Simulation summary

Q: What does r2SCAN+rVV10 with HSE06 band edges give for the SnF₄(001) [I4/mmm]/AlInAs₂(001) [P4̄m2] [zincblende (100)] heterojunction?
A: The valence band offset (SnF₄ relative to AlInAs₂) is -5.19 eV and the conduction band offset (SnF₄ relative to AlInAs₂) is -1.05 eV.

Q: What does r2SCAN+rVV10 with HSE06 band edges give for the As₂Te₃(001) [C2/m]/RbLaO₂(101̄4) [R3̄m] heterojunction?
A: The valence band offset (As₂Te₃ relative to RbLaO₂) is 1.40 eV and the conduction band offset (As₂Te₃ relative to RbLaO₂) is -2.68 eV.

Q: What does r2SCAN+rVV10 with HSE06 band edges give for the Mg₂Si(110) [Fm3̄m]/AlSb(110) [F4̄3m] heterojunction?
A: The valence band offset (Mg₂Si relative to AlSb) is 0.29 eV and the conduction band offset (Mg₂Si relative to AlSb) is -0.73 eV.

Task: estimate the r2SCAN+rVV10 with HSE06 band edges result for the CuAlO₂(011̄2) [R3̄m]/AgInSe₂(110) [I4̄2d] heterojunction.
Answer: valence band offset (CuAlO₂ relative to AgInSe₂) -0.60 eV and conduction band offset (CuAlO₂ relative to AgInSe₂) 2.01 eV